According to PBEsol, zinc at the yttrium position (site 2 of 2) in In1 O6 Sc1 Y2 (space group R3, no. 146) (dopant: Zn, 12.5%) has a total spin magnetic moment of the cell of 1 Bohr magnetons and a maximum atom-resolved spin moment of 0.110 Bohr magnetons.

At the PBE level, oxygen at the nitrogen position (site 3 of 8) in N4 Si2 Zr1 (space group Pm, no. 6) (dopant: O, 12.5%) (remark: doubtful) shows a total spin magnetic moment of the cell of 0.250 Bohr magnetons and a maximum atom-resolved spin moment of 0.044 Bohr magnetons.

At the PBE+D3 level, the neutral fluorine interstitial in stishovite (silica) (24-site supercell) shows a total spin magnetic moment of the cell of 1 Bohr magnetons and a maximum atom-resolved spin moment of 0.385 Bohr magnetons.

According to PBEsol, strontium at the potassium position in potassium nitrate (space group R3m, no. 160) (1 in every 7 substituted) (remark: doubtful) has a total spin magnetic moment of the cell of 0.439 Bohr magnetons and a maximum atom-resolved spin moment of 0.057 Bohr magnetons.